Calculated properties

amorphous-phase InGaZnO₄, In atom (bonded to 6 O; 3.92 Å from the defect) at an O vacancy holding two H (charge 0; as two H on metals; the missing O was bonded to 1 Ga and 2 Zn; nearest metals Zn at 1.5 Å, Zn at 2.7 Å, Zn at 2.8 Å, Zn at 3.5 Å and Ga at 3.5 Å) | DFT (r2SCAN) (remark: not checked against measurements; a learned potential made the glass; the structure isn't a minimum in HSE06; includes a lasting rearrangement of the glass; with the core hole its sign may differ) | initial-state contribution to the In 1s binding energy shift from the average over In atoms in the defect-free film: -0.03 eV | In 1s binding energy shift without final-state effects, relative to the same atom in the absence of the defect: 0.15 eV